Relaxed structures from a DFT study of an O vacancy near the interface of Al2SiO5 on GaN(0001)

They can include metastable forms and reference structures, such as a clean host or a free molecule. Learned potentials proposed many of the starting structures, and made any amorphous part.

A periodic cell (Al30Ga75H4N75O75Si15, charge +2), relaxed in r2SCAN:
274
Lattice="11.4785 0 0 -0.4415 11.47 0 0.5053 -0.5656 23.5528" pbc="T T T"
N 3.592 0.917 0.029
N 7.236 8.599 0.046
N 0.99 10.13 0.027
N 0.479 1.656 0.057
N 2.705 3.958 0.081
N 8.081 5.546 0.072
N 10.281 7.843 0.051
N 9.381 10.867 0.08
Ga 8.46 0.715 0.512
Ga 5.388 1.489 0.499
Ga 7.579 3.73 0.556
Ga 4.518 4.504 0.576
Ga 1.426 5.29 0.635
Ga 9.878 6.004 0.614
Ga 6.699 6.818 0.628
Ga 3.637 7.516 0.559
Ga 5.849 9.824 0.578
Ga 2.809 10.552 0.598
Ga 2.252 2.19 0.691
Ga 10.7 2.994 0.661
Ga 0.584 8.325 0.651
Ga 8.938 9.075 0.723
Ga -0.33 11.374 0.718
N 8.471 0.69 2.489
N 5.4 1.449 2.48
N 7.601 3.743 2.521
N 3.618 7.558 2.545
N 5.849 9.882 2.538
N 2.297 2.196 2.615
N 10.696 2.981 2.603
N 4.516 4.497 2.55
N 1.432 5.296 2.586
N 9.83 6.041 2.571
N 6.725 6.811 2.585
N 0.564 8.334 2.587
N 8.949 9.1 2.641
N 2.757 10.62 2.559
N -0.342 11.381 2.636
Ga 6.715 0.19 3.173
Ga 3.648 0.93 3.194
Ga 8.914 2.471 3.176
Ga 5.837 3.231 3.166
Ga 2.756 4 3.196
Ga 11.147 4.771 3.217
Ga 8.05 5.529 3.181
Ga 4.95 6.286 3.174
Ga 1.884 7.064 3.237
Ga 10.278 7.818 3.229
Ga 7.158 8.595 3.207
Ga 4.08 9.341 3.177
Ga 1.004 10.116 3.235
Ga 9.353 10.9 3.221
Ga 0.535 1.703 3.251
N 6.719 0.193 5.141
N 8.927 2.476 5.138
N 5.836 3.242 5.132
N 8.052 5.535 5.144
N 4.948 6.3 5.137
N 4.073 9.36 5.146
N 3.635 0.946 5.157
N 0.545 1.709 5.201
N 2.747 4.001 5.162
N 11.147 4.772 5.168
N 1.87 7.074 5.189
N 10.272 7.839 5.182
N 7.156 8.604 5.165
N 0.989 10.131 5.188
N 9.366 10.904 5.17
Ga 11.575 -0.075 5.818
Ga 8.483 0.702 5.787
Ga 5.393 1.467 5.779
Ga 2.317 2.221 5.811
Ga 10.692 2.99 5.784
Ga 7.601 3.75 5.764
Ga 4.513 4.523 5.773
Ga 1.435 5.282 5.795
Ga 9.819 6.048 5.774
Ga 6.709 6.807 5.761
Ga 3.646 7.579 5.793
Ga 0.557 8.354 5.827
Ga 8.928 9.113 5.78
Ga 5.828 9.878 5.788
Ga 2.759 10.634 5.803
N 8.495 0.708 7.746
N 5.381 1.481 7.741
N 10.701 2.999 7.746
N 7.602 3.755 7.729
N 4.503 4.536 7.738
N 9.829 6.058 7.729
N 6.702 6.808 7.72
N 8.931 9.117 7.739
N 11.566 -0.067 7.79
N 2.312 2.224 7.797
N 1.437 5.294 7.756
N 3.645 7.583 7.752
N 0.566 8.382 7.798
N 5.818 9.885 7.76
N 2.751 10.644 7.772
Ga 6.718 0.217 8.335
Ga 8.05 5.555 8.309
Ga 10.261 7.847 8.348
Ga 7.161 8.589 8.33
Ga 3.641 0.937 8.414
Ga 0.528 1.72 8.389
Ga 8.938 2.495 8.359
Ga 5.822 3.271 8.352
Ga 2.756 4.025 8.393
Ga 11.151 4.782 8.352
Ga 4.946 6.306 8.403
Ga 1.891 7.077 8.381
Ga 4.046 9.352 8.418
Ga 0.999 10.181 8.442
Ga 9.352 10.889 8.402
N 6.713 0.243 10.285
N 8.951 2.519 10.334
N 5.814 3.295 10.314
N 11.166 4.786 10.322
N 8.07 5.577 10.254
N 1.888 7.092 10.338
N 10.283 7.847 10.309
N 7.155 8.578 10.272
N 3.641 0.93 10.411
N 0.512 1.721 10.373
N 2.744 4.037 10.385
N 4.934 6.298 10.387
N 4.032 9.336 10.394
N 9.315 10.888 10.392
N 1 10.233 10.462
Ga 7.599 3.817 10.834
Ga 0.568 8.393 10.821
Ga 5.842 9.883 10.779
Ga 8.453 0.744 10.932
Ga 5.403 1.5 10.915
Ga 2.297 2.231 10.892
Ga 1.431 5.335 10.946
Ga 9.829 6.065 10.851
Ga 6.717 6.81 10.905
Ga 11.489 -0.039 11.032
Ga 10.703 3.029 10.958
Ga 4.505 4.539 11.04
Ga 8.897 9.063 10.991
Ga 3.63 7.561 11.122
Ga 2.816 10.627 11.181
H 8.954 8.804 12.507
O 5.877 10.044 12.555
O 7.564 3.862 12.696
O 9.812 5.718 12.732
O 6.861 6.471 12.715
O 0.88 8.541 12.673
O 8.319 1.09 12.82
O 5.445 1.828 12.796
O 2.268 2.123 12.773
O 11.087 0.38 12.916
O 11.116 3.17 12.884
O 1.179 5.534 12.878
O 3.529 7.183 12.927
O 4.189 4.223 12.961
O 3.152 10.493 13.08
Al 7.108 2.297 13.392
Al 0.636 1.786 13.492
Al 11.154 4.832 13.482
Al 8.196 5.445 13.492
Al 3.881 2.354 13.605
Al 9.496 0.252 13.894
Al 2.262 6.543 13.871
Si 6.365 10.005 14.022
Si 0.231 8.474 14.061
O 7.995 10.217 14.117
Al 6.411 7.056 14.347
Si 4.359 4.782 14.512
O 10.374 9.068 14.497
Si 3.709 11.043 14.465
O 8.184 7.082 14.653
O 5.892 -0.342 14.843
O 3.6 1.033 14.756
O 6.029 8.654 14.81
O 8.637 4.483 14.902
O 5.625 5.628 14.904
Al 8.706 8.723 14.931
O 1.01 7.423 14.981
O 7.09 2.243 15.075
O 0.829 1.682 15.157
O 4.167 3.297 15.184
O 3.012 5.522 15.154
O 11.139 5.178 15.271
O 9.729 0.747 15.498
O 3.553 10.272 15.926
Si 9.694 4.691 16.023
Al 1.019 0.73 16.518
Al 11.481 6.603 16.534
O 8.677 9.354 16.482
Si 6.649 2.395 16.573
O 0.759 10.45 16.56
Al 3.574 2.348 16.729
Al 5.597 -0.385 16.78
O 10.079 3.288 16.787
O 5.293 1.456 16.854
O 1.791 3.483 16.905
Al 9.482 1.414 17.037
Al 2.806 5.007 17.036
O 9.679 6.03 16.987
O 6.567 3.856 17.183
O 2.616 0.914 17.315
O 11.099 8.108 17.299
O 1.462 6.16 17.41
Al 2.64 10.622 17.425
O 7.738 1.548 17.504
Al 0.245 3.186 17.629
O 3.878 6.555 17.695
O 6.708 6.739 17.692
O 6.498 10.178 17.706
O 11.312 1.348 17.832
O 3.989 3.807 17.792
Si 0.366 9.399 17.777
Si 8.13 9.74 17.894
O 1.985 9.024 18.087
O 9.313 -0.264 18.341
Al 8.395 6.694 18.275
O 4.168 10.802 18.296
Al 2.413 7.316 18.45
Si 5.326 6.866 18.505
Al 5.559 4.038 18.604
O 8.372 8.433 18.826
O 11.294 4.107 19.028
O 11.306 10.252 18.998
O 4.981 8.295 19.193
Al 10.766 0.157 19.252
O 9.19 2.501 19.317
O 8.806 5.264 19.284
Al 5.419 10.046 19.264
Al 7.565 1.682 19.39
O 5.394 5.56 19.534
O 6.232 2.785 19.626
Si 9.772 4.039 19.61
O 7.047 0.043 19.97
O 2.059 6.951 20.045
O 10.701 0.882 20.902
O 5.345 9.979 21.107
O 10.164 3.746 21.226
O 1.728 -0.398 21.261
O 7.716 1.964 21.309
O 1.43 2.558 21.302
O 2.327 4.72 21.306
O 9.379 7.293 21.279
O 6.348 7.485 21.338
O 8.04 9.841 21.334
O 4.629 2.624 21.396
O 0.219 8.638 21.42
O 2.924 9.018 21.358
Si 6.266 2.923 21.505
O 6.717 4.468 21.486
Al 5.677 5.857 21.512
O 0.261 6.001 21.455
Si 2.427 6.346 21.494
O 4.058 6.665 21.486
Si 6.748 10.774 21.495
Al 9.47 2.105 21.584
Al 0.473 4.22 21.605
Al 4.598 8.416 21.598
Al 7.925 8.124 21.704
Al 0.856 0.979 21.757
Al 3.065 3.2 21.786
Si 10.864 7.302 21.845
Si 1.511 9.574 21.804
H 4.049 0.352 22.561
H 8.54 4.995 22.604
H 9.889 10.225 22.614
N 7.179 -0.353 23.257
N 6.333 2.677 23.402
N 2.316 6.516 23.365
N 9.478 1.923 23.454
N 11.694 4.161 23.522
N 5.478 5.707 23.526
N 4.625 8.724 23.522

A periodic cell (Al30Ga75H4N75O75Si15, charge +2), relaxed in r2SCAN:
274
Lattice="11.4785 0 0 -0.4415 11.47 0 0.5053 -0.5656 23.5528" pbc="T T T"
N 3.59 0.906 0.022
N 0.486 1.627 0.038
N 10.283 7.819 0.038
N 2.697 3.95 0.079
N 8.079 5.522 0.066
N 7.228 8.568 0.051
N 9.375 10.841 0.083
Ga 8.457 0.681 0.533
Ga 5.391 1.469 0.493
Ga 7.584 3.713 0.566
Ga 4.518 4.487 0.57
Ga 1.412 5.283 0.626
Ga 9.873 5.986 0.618
Ga 6.688 6.791 0.635
Ga 3.624 7.501 0.551
Ga 0.579 8.313 0.649
Ga 5.84 9.795 0.583
Ga 2.796 10.54 0.592
Ga 2.253 2.18 0.694
Ga 10.718 2.973 0.674
Ga 8.933 9.047 0.727
Ga -0.339 11.355 0.724
N 8.469 0.679 2.501
N 5.396 1.442 2.475
N 7.601 3.735 2.526
N 4.511 4.49 2.546
N 3.608 7.554 2.541
N 5.84 9.874 2.54
N 2.29 2.191 2.618
N 10.698 2.975 2.609
N 1.42 5.295 2.58
N 9.827 6.034 2.573
N 6.718 6.801 2.592
N 0.557 8.334 2.585
N 8.944 9.091 2.644
N 2.746 10.615 2.554
N -0.348 11.375 2.64
Ga 6.708 0.183 3.185
Ga 3.642 0.923 3.204
Ga 8.914 2.464 3.192
Ga 5.832 3.226 3.175
Ga 2.747 4 3.203
Ga 11.143 4.769 3.24
Ga 8.048 5.525 3.199
Ga 4.939 6.283 3.185
Ga 1.874 7.063 3.249
Ga 10.274 7.814 3.248
Ga 7.153 8.588 3.222
Ga 4.068 9.338 3.19
Ga 9.351 10.887 3.245
Ga 0.532 1.694 3.272
Ga 0.998 10.112 3.255
N 6.714 0.2 5.147
N 8.925 2.481 5.15
N 5.83 3.25 5.138
N 4.934 6.312 5.148
N 3.625 0.949 5.169
N 0.534 1.711 5.219
N 2.732 4.013 5.169
N 11.14 4.782 5.191
N 8.052 5.545 5.161
N 1.857 7.086 5.202
N 10.268 7.847 5.198
N 7.154 8.614 5.179
N 4.061 9.37 5.16
N 0.982 10.136 5.208
N 9.364 10.904 5.195
Ga 8.478 0.708 5.809
Ga 5.386 1.474 5.793
Ga 2.307 2.232 5.829
Ga 10.687 2.998 5.814
Ga 7.597 3.758 5.781
Ga 4.501 4.531 5.785
Ga 1.427 5.301 5.83
Ga 9.818 6.066 5.816
Ga 6.701 6.817 5.777
Ga 3.63 7.591 5.823
Ga 8.926 9.114 5.823
Ga 5.818 9.886 5.805
Ga 2.747 10.64 5.844
Ga 11.573 -0.072 5.861
Ga 0.546 8.364 5.869
N 5.373 1.497 7.749
N 7.6 3.773 7.743
N 4.488 4.552 7.745
N 6.692 6.83 7.73
N 11.567 -0.059 7.837
N 8.488 0.726 7.765
N 2.294 2.247 7.806
N 10.695 3.018 7.774
N 1.427 5.335 7.794
N 9.832 6.097 7.776
N 3.621 7.611 7.784
N 0.551 8.406 7.84
N 8.931 9.126 7.788
N 5.807 9.908 7.769
N 2.731 10.659 7.821
Ga 8.046 5.58 8.326
Ga 6.709 0.235 8.363
Ga 3.627 0.968 8.433
Ga 0.519 1.735 8.43
Ga 8.932 2.512 8.393
Ga 5.814 3.289 8.36
Ga 2.736 4.047 8.414
Ga 11.143 4.803 8.398
Ga 4.93 6.327 8.407
Ga 7.143 8.615 8.357
Ga 9.342 10.91 8.443
Ga 1.868 7.124 8.461
Ga 10.273 7.881 8.458
Ga 4.048 9.378 8.464
Ga 0.985 10.18 8.535
N 6.705 0.275 10.307
N 5.806 3.321 10.313
N 8.067 5.61 10.262
N 7.122 8.614 10.29
N 3.626 0.985 10.413
N 0.499 1.74 10.414
N 8.944 2.543 10.371
N 2.714 4.064 10.396
N 11.156 4.814 10.364
N 4.92 6.322 10.374
N 1.866 7.162 10.431
N 4.04 9.375 10.444
N 9.301 10.92 10.421
N 10.309 7.903 10.458
N 0.986 10.244 10.589
Ga 7.588 3.851 10.843
Ga 5.392 1.532 10.933
Ga 2.276 2.263 10.943
Ga 9.816 6.098 10.906
Ga 6.702 6.836 10.894
Ga 5.838 9.926 10.872
Ga 8.44 0.768 10.982
Ga 10.699 3.054 11.01
Ga 4.487 4.566 11.02
Ga 1.424 5.381 10.987
Ga 8.858 9.104 11.045
Ga 11.461 -0.013 11.097
Ga 3.645 7.585 11.159
Ga 0.596 8.437 11.151
Ga 2.824 10.692 11.205
H 8.683 8.949 12.548
O 5.947 10.254 12.635
O 7.533 3.889 12.698
O 6.822 6.494 12.695
O 5.439 1.862 12.814
O 2.251 2.115 12.834
O 9.758 5.693 12.757
O 8.309 1.103 12.88
O 11.154 3.187 12.946
O 4.144 4.24 12.89
O 1.127 5.675 12.877
O 3.579 7.15 12.948
O 11.03 0.389 12.975
O 3.263 10.761 13.028
O 1.159 8.614 13.095
Al 7.095 2.331 13.395
Al 11.159 4.882 13.475
Al 8.137 5.483 13.508
Al 0.622 1.758 13.575
Al 3.884 2.399 13.611
Al 2.125 6.836 13.849
Al 9.446 0.247 13.989
Si 6.313 10.028 14.129
O 10.299 8.888 14.19
Al 6.318 7.083 14.309
O 7.936 10.217 14.326
Si 4.241 4.894 14.405
Si 0.35 8.835 14.5
Si 3.672 11.087 14.524
O 8.072 7.102 14.678
O 5.854 8.649 14.767
O 3.642 1.122 14.869
O 8.545 4.52 14.918
O 5.55 5.649 14.86
Al 8.758 8.682 14.938
O 5.873 -0.346 15.062
O 7.053 2.311 15.085
O 4.109 3.411 15.133
O 2.913 5.616 15.071
O 0.791 1.405 15.222
O 0.916 7.446 15.195
O 11.133 5.121 15.262
O 9.624 0.733 15.613
O 3.209 10.059 15.651
O 0.517 9.94 15.874
Si 9.666 4.69 15.97
O 9.009 9.233 16.535
Al 0.907 0.382 16.569
Al 3.465 2.232 16.561
Si 6.557 2.494 16.551
Al 11.515 6.508 16.553
O 10.059 3.261 16.661
O 1.853 3.35 16.7
Al 6.181 -0.055 16.936
O 5.224 1.575 16.856
Al 2.845 4.923 16.902
O 9.685 6.009 16.956
Al 9.433 1.518 17.12
O 2.572 0.616 17.229
O 6.645 3.873 17.295
Al 2.989 10.514 17.312
O 7.526 1.312 17.426
Al 0.286 3.108 17.401
O 1.49 5.982 17.415
Si 0.507 9.252 17.446
O 3.903 6.502 17.629
O 11.23 7.905 17.599
O 6.742 6.689 17.703
O 6.758 10.058 17.727
O 11.297 1.373 17.778
O 3.952 3.731 17.755
O 2.105 8.992 17.854
Si 8.364 9.612 17.926
O 4.494 10.8 18.112
O 0.108 10.582 18.24
Al 8.429 6.594 18.259
Al 2.408 7.216 18.368
O 9.429 -0.397 18.468
Si 5.332 6.802 18.457
Al 5.476 3.973 18.622
O 11.322 4.005 18.829
O 8.503 8.296 18.855
O 9.147 2.422 18.965
O 4.997 8.244 19.128
Al 10.92 0.174 19.156
O 8.844 5.152 19.234
Al 5.592 9.914 19.193
Al 7.555 1.649 19.405
Si 9.823 3.919 19.438
O 5.351 5.516 19.522
O 6.208 2.729 19.637
O 7.103 0.021 19.988
O 2.07 6.977 20.001
O 10.734 0.865 20.832
O 5.38 9.921 21.039
O 1.609 -0.466 21.146
O 10.221 3.603 21.054
O 7.81 2.03 21.237
O 1.458 2.529 21.293
O 2.325 4.705 21.27
O 9.36 7.2 21.3
O 6.333 7.459 21.326
O 2.918 9.047 21.333
O 8.052 9.771 21.335
O 4.64 2.64 21.407
O 0.272 5.968 21.42
Si 2.404 6.335 21.45
O 0.192 8.6 21.376
Si 6.284 2.927 21.491
O 6.719 4.471 21.468
Al 5.652 5.841 21.49
O 4.035 6.663 21.472
Si 6.768 10.713 21.487
Al 9.526 2.044 21.636
Al 0.482 4.18 21.575
Al 4.581 8.406 21.587
Al 0.869 0.956 21.738
Al 7.918 8.059 21.708
Al 3.073 3.2 21.784
Si 10.854 7.255 21.83
Si 1.481 9.543 21.772
H 4.056 0.348 22.553
H 8.525 4.981 22.598
H 9.876 10.199 22.617
N 7.183 -0.376 23.238
N 2.301 6.504 23.344
N 6.353 2.653 23.378
N 9.492 1.891 23.477
N 11.678 4.135 23.491
N 5.466 5.689 23.515
N 4.614 8.715 23.508
N 1.479 9.556 23.547

A periodic cell (Al30Ga75H4N75O75Si15, charge +2), relaxed in r2SCAN:
274
Lattice="11.4785 0 0 -0.4415 11.47 0 0.5053 -0.5656 23.5528" pbc="T T T"
N 3.588 0.922 0.034
N 0.989 10.135 0.029
N 0.475 1.66 0.059
N 2.701 3.963 0.089
N 8.079 5.552 0.073
N 10.28 7.848 0.056
N 7.236 8.605 0.051
N 9.379 10.873 0.08
Ga 8.459 0.727 0.496
Ga 5.384 1.492 0.502
Ga 7.579 3.733 0.546
Ga 4.513 4.511 0.583
Ga 1.426 5.295 0.641
Ga 9.876 6.011 0.616
Ga 6.698 6.823 0.627
Ga 3.637 7.522 0.557
Ga 5.848 9.831 0.576
Ga 2.809 10.556 0.596
Ga 2.247 2.193 0.694
Ga 10.689 2.997 0.65
Ga 0.584 8.331 0.652
Ga 8.938 9.082 0.724
Ga -0.331 11.379 0.716
N 8.471 0.697 2.482
N 5.398 1.452 2.484
N 7.601 3.745 2.518
N 3.617 7.562 2.546
N 5.847 9.886 2.539
N 2.294 2.197 2.62
N 10.692 2.982 2.598
N 4.514 4.5 2.557
N 1.431 5.298 2.593
N 9.829 6.045 2.575
N 6.725 6.813 2.587
N 0.564 8.337 2.59
N 8.948 9.105 2.644
N 2.756 10.624 2.559
N -0.343 11.384 2.636
Ga 6.716 0.195 3.168
Ga 3.646 0.931 3.195
Ga 8.912 2.475 3.174
Ga 5.837 3.234 3.164
Ga 2.755 4 3.198
Ga 11.144 4.77 3.213
Ga 8.049 5.53 3.179
Ga 4.949 6.289 3.172
Ga 1.884 7.066 3.236
Ga 10.277 7.822 3.229
Ga 7.156 8.598 3.203
Ga 4.078 9.345 3.175
Ga 1.004 10.12 3.232
Ga 9.352 10.908 3.216
Ga 0.532 1.706 3.25
N 6.719 0.197 5.138
N 8.927 2.48 5.141
N 5.838 3.243 5.134
N 8.054 5.536 5.146
N 4.949 6.299 5.136
N 4.069 9.362 5.146
N 3.635 0.944 5.161
N 0.542 1.708 5.204
N 2.748 3.997 5.166
N 11.145 4.769 5.169
N 1.871 7.071 5.19
N 10.273 7.84 5.186
N 7.153 8.605 5.163
N 0.99 10.133 5.187
N 9.367 10.91 5.168
Ga 11.577 -0.077 5.821
Ga 8.482 0.706 5.783
Ga 5.392 1.469 5.779
Ga 2.316 2.217 5.812
Ga 10.691 2.988 5.787
Ga 7.601 3.752 5.764
Ga 4.514 4.522 5.772
Ga 1.434 5.278 5.79
Ga 9.821 6.047 5.77
Ga 6.709 6.806 5.754
Ga 3.649 7.578 5.787
Ga 0.563 8.356 5.821
Ga 8.925 9.119 5.766
Ga 5.824 9.883 5.779
Ga 2.756 10.635 5.808
N 8.492 0.713 7.744
N 5.38 1.485 7.744
N 7.605 3.761 7.737
N 4.505 4.534 7.739
N 9.836 6.057 7.738
N 6.704 6.803 7.718
N 3.65 7.578 7.744
N 8.926 9.127 7.723
N 5.811 9.892 7.748
N 11.572 -0.077 7.799
N 2.31 2.213 7.798
N 10.702 2.995 7.756
N 1.435 5.28 7.753
N 0.577 8.378 7.792
N 2.745 10.642 7.782
Ga 6.716 0.22 8.334
Ga 8.052 5.559 8.302
Ga 10.265 7.867 8.31
Ga 7.152 8.594 8.304
Ga 3.643 0.934 8.423
Ga 0.529 1.71 8.397
Ga 8.936 2.495 8.364
Ga 5.825 3.272 8.358
Ga 2.758 4.013 8.387
Ga 11.158 4.773 8.352
Ga 4.946 6.303 8.404
Ga 1.9 7.061 8.371
Ga 4.043 9.348 8.412
Ga 9.35 10.897 8.397
Ga 1 10.167 8.465
N 7.137 8.583 10.234
N 6.711 0.247 10.284
N 8.945 2.525 10.338
N 5.83 3.304 10.322
N 8.097 5.596 10.279
N 1.906 7.049 10.311
N 10.282 7.883 10.269
N 3.648 0.925 10.422
N 0.505 1.708 10.381
N 2.748 4.011 10.365
N 11.159 4.786 10.366
N 4.945 6.29 10.392
N 4.026 9.327 10.381
N 9.309 10.9 10.381
N 0.999 10.198 10.516
Ga 9.863 6.114 10.729
Ga 7.61 3.834 10.848
Ga 0.591 8.346 10.839
Ga 5.831 9.885 10.76
Ga 8.445 0.749 10.939
Ga 5.411 1.507 10.931
Ga 2.292 2.216 10.899
Ga 6.719 6.829 10.901
Ga 10.694 3.012 10.977
Ga 4.497 4.53 11.034
Ga 1.455 5.303 10.975
Ga 8.87 9.081 10.951
Ga 11.483 -0.06 11.052
Ga 3.629 7.553 11.117
Ga 2.823 10.617 11.193
H 8.838 8.799 12.448
O 5.857 10.029 12.536
O 0.697 7.983 12.644
O 7.654 3.943 12.71
O 6.922 6.537 12.713
O 8.314 1.113 12.823
O 5.472 1.883 12.803
O 2.237 2.11 12.774
O 11.061 0.366 12.917
O 11.057 3.145 12.902
O 4.149 4.212 12.932
O 1.298 5.315 12.895
O 3.504 7.189 12.925
O 10.159 6.142 13.117
O 3.152 10.454 13.067
Al 7.142 2.361 13.403
Al 0.614 1.752 13.504
Al 3.866 2.357 13.6
Al 11.298 4.717 13.648
Al 8.208 5.542 13.612
Si 11.053 7.578 13.693
Al 2.129 6.634 13.81
Al 9.475 0.232 13.894
Si 6.341 10.026 14.005
O 7.965 10.213 14.11
Al 6.3 7.055 14.325
O 10.167 8.708 14.281
Si 4.249 4.808 14.473
Si 3.68 11.024 14.455
O 3.585 1.019 14.715
O 5.869 -0.329 14.824
O 8.774 4.437 14.838
O 5.56 5.602 14.842
O 8.039 7.003 14.778
O 6.026 8.672 14.804
O 0.644 7.082 14.866
Al 8.589 8.675 14.958
O 7.104 2.279 15.085
O 2.95 5.593 15.13
O 0.792 1.694 15.176
O 4.069 3.323 15.168
O 11.242 4.854 15.44
O 9.709 0.72 15.496
O 3.545 10.27 15.923
Si 9.723 4.573 16.07
Al 1.02 0.716 16.521
Al 11.48 6.558 16.537
O 8.712 9.384 16.47
Si 6.649 2.405 16.583
O 0.755 10.45 16.618
Al 5.574 -0.366 16.768
O 5.279 1.483 16.834
Al 3.538 2.385 16.751
O 9.979 3.186 16.891
O 1.814 3.457 16.947
O 9.681 5.98 16.94
Al 2.803 5.024 17.016
Al 9.458 1.331 17.054
O 6.597 3.869 17.19
O 2.624 0.914 17.297
O 11.104 8.056 17.34
O 1.472 6.157 17.42
Al 2.618 10.611 17.42
O 7.718 1.541 17.527
Al 11.714 3.153 17.618
O 3.884 6.578 17.695
O 6.703 6.74 17.681
O 6.495 10.185 17.681
O 11.324 1.315 17.85
O 4.01 3.847 17.776
Si 0.354 9.365 17.794
Si 8.125 9.743 17.876
O 1.984 9.015 18.104
Al 8.396 6.691 18.242
O 9.315 -0.257 18.327
O 4.161 10.808 18.287
Si 5.328 6.881 18.504
Al 2.407 7.313 18.454
Al 5.572 4.063 18.601
O 8.365 8.431 18.8
O 11.279 4.096 19.002
O 11.27 10.19 19.028
O 5 8.308 19.205
Al 10.78 0.127 19.259
O 8.809 5.274 19.266
Al 5.418 10.06 19.256
Al 7.531 1.684 19.401
O 9.157 2.501 19.428
O 5.403 5.578 19.539
O 6.209 2.795 19.629
Si 9.771 4.051 19.616
O 7.046 0.032 19.953
O 2.063 6.953 20.053
O 10.7 0.875 20.898
O 5.336 9.994 21.109
O 10.172 3.776 21.233
O 1.725 -0.391 21.262
O 7.666 1.929 21.334
O 1.421 2.566 21.311
O 2.328 4.722 21.317
O 9.378 7.299 21.283
O 6.348 7.491 21.348
O 8.034 9.848 21.335
O 4.615 2.6 21.411
O 0.218 8.644 21.43
O 2.924 9.023 21.363
Al 9.448 2.119 21.525
Si 6.245 2.917 21.521
O 6.703 4.46 21.493
Al 5.677 5.863 21.511
O 0.267 6.01 21.464
Si 2.428 6.35 21.5
O 4.058 6.671 21.494
Si 6.742 10.783 21.494
Al 0.473 4.228 21.62
Al 4.6 8.424 21.593
Al 7.925 8.131 21.707
Al 0.846 0.984 21.758
Al 3.058 3.199 21.794
Si 10.864 7.308 21.848
Si 1.51 9.58 21.804
H 4.046 0.361 22.566
H 8.544 5.004 22.605
H 9.892 10.228 22.613
N 7.175 -0.35 23.261
N 9.472 1.932 23.422
N 6.322 2.684 23.417
N 2.317 6.52 23.372
N 11.693 4.168 23.533
N 5.477 5.712 23.531
N 4.624 8.73 23.523
